Computed values

DFT (PBEsol) run on HfV₂MoO₆ (R3, No. 146) (remark: doubtful) finished: min. optical phonon freq. at Γ (imag. as negative) = 112.2 1/cm